Compound	Space group	Case	Functional	Remark	Result
trigonal Al3FeZr3Si2	No. 157	-	vdW-DF3-opt2	-	D(E) averaged from about 0.4 eV below to about 0.4 eV above E_F 0.651 states/eV per atom
orthorhombic CrZr2N3	No. 71	-	HSE06	-	theoretical band-gap energy 0.00 eV
cubic Ir2MnHf	No. 225	(110) surface plane, 4.4 Å film	v2-sregTM	-	net magnetization 1.09 μB/atom
V2Se3	P21/m	-	PET-OMat-S (machine-learned potential)	-	Voigt–Reuss–Hill shear modulus 31.10 GPa; polycrystalline Young's modulus (Hill) 72.88 GPa; ν_H 0.172; longitudinal sound velocity v_l (polycrystalline) 3.606 km s⁻¹; shear sound speed (polycrystalline) 2.271 km s⁻¹; θ_D from elastic constants 280.6 K
hexagonal Nb2Ta5N7	No. 187	vanadium atom occupying a niobium lattice site, 12.5% V	HSE06	-	theoretical electronic gap between occupied and empty levels 0.000 eV
AlCr4	-	slab model of the (110) surface, about 9 Å thick ({310} on the underlying cubic axes), with V for the outermost Cr	r2SCAN	-	D(E) averaged from about 0.2 eV below to about 0.2 eV above E_F 0.764 states/eV per atom
orthorhombic Pb2InI5	No. 69	neutral iodine vacancy defect (14-fold site), 32-atom cell	r2SCAN	doubtful	net μ_spin per cell 0.500 Bohr magnetons; max. atomic spin moment m_s 0.065 Bohr magnetons
cubic PdFe2	No. 227	neutral iron-on-palladium antisite, 24-atom cell	r2SCAN	-	mean outward NN displacement Δr around the defect -0.017 Å; maximum change in position of a host atom 0.020 Å
Co	-	slab model of the (0001) surface, about 10 Å thick	WC	-	theoretical band-gap energy 0.00 eV
tetragonal Fe4Y3B4C3	No. 139	-	HISS	-	max. atomic spin moment m_s 2.474 Bohr magnetons
orthorhombic NiCa2	No. 63	(001) surface plane, 4.0 Å film	HSE06	-	E_vac − E_F 2.53 eV
Ga6Al2P5Sb3	R3m	neutral Ga-on-Al antisite (site 2 of 2), 48-atom cell, from the pure elements	PET-OMAD-S (machine-learned potential)	-	E_f 0.01 eV
monoclinic ZnRh2Y2	No. 15	(010) surface plane, 10.6 Å film	r2SCAN	-	theoretical band-gap energy 0.00 eV
tetragonal RhMg2	No. 139	(110) surface plane, 11.2 Å film	r2SCAN	-	E_vac − E_F 4.11 eV
ScCoBN	P4/nmm	-	LDA	-	D(E) averaged from about 0.4 eV below to about 0.4 eV above E_F 0.369 states/eV per atom
tetragonal Sn2La2Sr	No. 127	lead atom occupying a tin lattice site, 1 in 12	HSE06	-	D(E) averaged from about 0.4 eV below to about 0.4 eV above E_F 0.551 states/eV per atom